compound	space group	case	functional	remark	result
Tl₂CaSe₂	Ibam	-	r2SCAN+rVV10	-	volume 31.5 Å³ per atom
Tc3Mn4Ga2	P-1	-	r²SCAN	-	formation energy -0.15 eV per atom
KBa₇W₈O₃₂	I4̄	-	r²SCAN	the magnetic order is undecided	largest atomic moment 0.05 μB; magnetisation 0.01 T; size of the spin polarisation at Fermi level 79 %; lead of parallel spins over the best other order 1 meV per magnetic atom
chalcopyrite BeSnAs2	I-42d	-	a search for surface states (r2SCAN)	may differ on a face or cut of like energy	theoretical reach of empty surface states into the gap 0.42 eV; theoretical reach of filled surface states into the gap 0.00 eV; theoretical part of the gap that surface states fill 0.42 eV
Li2NiW2O8	P-1	-	r2SCAN+U	-	density 7.04 g/cm³; energy above competing phases -9 meV/atom
MgNiIr (103) surface	Imma	-	r2SCAN+rVV10	-	surface energy 2.20 J/m²
CrSi15(CN2)8N16	P1	-	r²SCAN	the magnetic order is undecided	largest atomic moment 1.53 μB; magnetisation 0.03 T; lead of parallel spins over the best other order 0.0 meV per magnetic atom
Sn₅Se₆	C2/m	-	HSE	-	theoretical band gap 0.00 eV
Tl4V2O7	P-3m1	-	the study of doping limits (r2SCAN, against HSE06's band edges)	-	n-type doping limit below the conduction-band bottom 0.44 eV
Zr₃Te₂ (001) surface	I4/mmm	-	rev-vdW-DF2	-	work function 4.33 eV
InAsSe	Pnma	-	r2SCAN+rVV10, with faces that a learned potential relaxed and DFT didn't	-	formation energy of a 5 nm particle, from slabs that a learned potential relaxed and DFT didn't -0.298 eV per atom
CaAl₂Ge₂ (101̄1) surface	P3̄m1	slab: large	the study of adsorption in BEEF-vdW (on RPBE's structures)	-	spread of the adsorption energy of O over BEEF-vdW's ensemble 0.54 eV
Y₄C₂I₅	C2/m	-	r2SCAN+rVV10	-	volume 28.4 Å³ per atom
Nb₂Te₂S	P2₁/m	-	r2SCAN+rVV10	-	density 6.18 g/cm³; energy above competing phases 103 meV/atom; cohesive energy 5.05 eV/atom; states at Fermi level 0.21 per eV per atom
Cu₂MgO₄	I4₁/amd	-	r²SCAN	-	theoretical band gap 0.74 eV
Cu₂SnSe₂S (310) surface	Cmc2₁	-	r2SCAN+rVV10	-	work function 5.22 eV
Ca₃ZnO	Imma	-	r2SCAN+rVV10	-	formation energy -1.36 eV per atom
NiC2O4	P21/c	(011) surface	HSE06, as a correction to r2SCAN+rVV10	about 0.3 eV less on a face of like energy	ionisation energy by HSE06 9.02 eV; electron affinity by HSE06 at the most stable face 4.10 eV
UFeIr₂ (001) surface	P4/mmm	-	r²SCAN	-	work function 4.57 eV
FeCo₈Ni₂₃	P4/mmm	-	r²SCAN	-	density 9.11 g/cm³; energy above competing phases 35 meV/atom; cohesive energy 4.67 eV/atom; states at Fermi level 1.13 per eV per atom
Cu₃Nb₂O₈ (010) surface	P1̄	-	r2SCAN+U	-	surface energy 1.00 J/m²
Mg₂AlCr₃S₈ (011̄2) surface	R3̄m	-	RPBE	-	adsorption energy of C by RPBE 4.30 eV
AgMgVO₄	Pnma	-	r²SCAN	-	bulk modulus 107 GPa
Hf₅Si₃N (101̄0) surface	P6₃/mcm	-	GGA-PBEsol	-	work function 4.41 eV